Calculated properties

Within DFT-r2SCAN, Y2CSb (P6_3/mmc) is found to have a reflectivity for light of wavelength 450 nm of 47 %, a reflectivity for light of wavelength 550 nm of 52 %, a reflectivity for light of wavelength 633 nm of 48 % and a reflectivity for light of wavelength 650 nm of 49 %.
BiNiSe (P3m1) was studied in r²SCAN+rVV10, where its Bi-6s N(E_F) per eV per Bi atom equals 0.022, its Bi-6p N(E_F) per eV per Bi atom equals 0.31, its Ni-3d N(E_F) per eV per Ni atom equals 0.40 and its Se-4p N(E_F) per eV per Se atom equals 0.47.